Simulation summary

## NiSnF₄ (nickel tin fluoride) (P1̄)
r2SCAN+U results
density: 5.24 g cm⁻³
decomposition energy ΔEd (compound minus competing phases): 22 meV atom⁻¹